formula; space group; case; functional; remark; result
PdCu₅; Cmmm; Pt-on-Cu substitution (PtCu) (site 1 of 3), substituted fraction x = 1/30; DFT-HSE06; -; N(E) within ~0.4 eV of EF 0.230 states/eV per atom
YPt2GaGe; P4/nmm; (100) surface, 8.3 Å film; DFT-PBEsol; -; E_vac − EF 4.3 eV
Cu2ZnSnS4; Pmn21; Ag substituting for Zn, 1 in 4; r2SCAN+D3(BJ)+SOC; doubtful: it includes the strain energy of another functional's geometry; ΔE_sub 1.7 eV
RbScTe₂; R3m; Sb-on-Te substitution (SbTe) (site 2 of 2), substituted fraction x = 1/14; r2SCAN+rVV10; doubtful: it includes the strain energy of another functional's geometry; ΔE_sub 2.1 eV
In₂TeSe; P-3m1; -; r2SCAN+D3(BJ); -; "cell parameter a 4.174 Å; c-axis lattice parameter 17.37 Å; crystallographic density Dx 5.528 g/cm3; mean NN distance 2.741 Å; mean interlayer distance 8.684 Å"
WCoPt2; Cmcm; -; DFT-r2SCAN; -; total magnetic moment per atom 0.5 Bohr magnetons per atom
TaW₃S₅Te₃; Pm; -; optB88-vdW; -; N(E) within ~0.4 eV of EF 0.381 states/eV per atom
Pd₄Zn₂GaSn; P4/mmm; -; r2SCAN+SOC; -; N(E) within ~0.4 eV of EF 0.358 states/eV per atom
Co₈Al(1 0 0) surface; I4/mmm; 11.1 Å slab; DFT-PBEsol; -; "N(E) within ~0.2 eV of EF 1.132 states/eV per atom; spin polarisation near the Fermi level -67.40 %; maximum local spin moment 1.850 μB"
SrIr₂Ge₂(1 0 0) surface; I4/mmm; 4.2 Å slab; rVV10; doubtful; N(E) within ~0.2 eV of EF 0.554 states/eV per atom
Sb₄SSeTe₄; -; neutral Sb vacancy defect (VSb) (site 2 of 4) in a sheet, 20-atom host supercell; DFT-PBEsol; doubtful; "total spin magnetic moment of the cell 0.146 μB; maximum local spin moment 0.013 μB"
Ag₃CuF₈; R-3m; neutral native Ag interstitial (Agᵢ), 24-atom host supercell; WC; doubtful: the run may have ended in a false, metastable or unconverged electronic or spin state; "total spin magnetic moment of the cell 0.005 μB; maximum local spin moment 0.003 μB"
strontium zirconium oxide; Pnma; Ca-on-Sr substitution (CaSr), substituted fraction x = 1/8; DFT-r2SCAN; -; "cell parameter a 5.832 Å; b-axis length 8.185 Å; c-axis lattice parameter 5.769 Å; average distance from the dopant site to its 8 nearest neighbors 2.638 Å; atomic volume change ΔΩ/Ω0 -0.825 %"
Zr₂TiVN₄(11-20) surface; R3m; 7.7 Å slab; DFT-r2SCAN; -; N(E) within ~0.2 eV of EF 0.506 states/eV per atom
CsVCl₆; F-43m; Mo-on-vanadium substitution (Mo_{V}), substituted fraction x = 1/4; DD-PBE0; -; "total spin magnetic moment of the cell 1 μB; maximum local spin moment 0.864 μB"
Ca2GaAl2; C2/m; neutral Ca vacancy (15-fold site), 30-atom cell; DFT-r2SCAN; -; N(E) within ~0.4 eV of EF 0.457 states/eV per atom
Sr2Cu3Al6; P-62m; (10-10) surface, 13.4 Å film; HSEsol+SOC; doubtful: it includes the strain energy of another functional's geometry; γ_surf 0.9 J m-2
Hf₃Te; P1; neutral Te vacancy defect (VTe), 32-atom host supercell; DFT-HSE06; -; N(E) within ~0.4 eV of EF 0.512 states/eV per atom
IrSnSe₄; C2/m; Cl-on-Se substitution (ClSe) (next to 1 Ir and 2 Sn), substituted fraction x = 1/24; HSE06+D3(BJ); doubtful: it includes the strain energy of another functional's geometry; ΔE_sub -1.2 eV
YTaAl; P4/nmm; neutral Al vacancy defect (VAl), 24-atom host supercell, chemical potentials taken from the elemental phases; DFT-r2SCAN; -; formation energy E_f 2.6 eV
CoNi₇; P-6m2; neutral Ni vacancy defect (VNi) (site 3 of 3), 24-atom supercell, Ni-rich conditions; MACE-MPA-0 (machine-learned potential); -; formation energy E_f 1.6 eV
orthorhombic indium orthovanadate; -; Al-on-vanadium substitution (Al_{V}), substituted fraction x = 1/6; r2SCAN+rVV10; doubtful; theoretical widest gap in the density of states around EF 2.307 eV
La₂ZnO₄; C2/m; -; DFT-r2SCAN; -; E_form -3.1 eV atom⁻¹
ilmenite-type ZnGeO3; R-3; Nb substituting for Ge, 25% Nb; B3LYP; -; "theoretical widest gap in the density of states around EF 3.010 eV; theoretical HOMO-LUMO gap 0.694 eV; total spin magnetic moment of the cell 1 μB; maximum local spin moment 0.547 μB"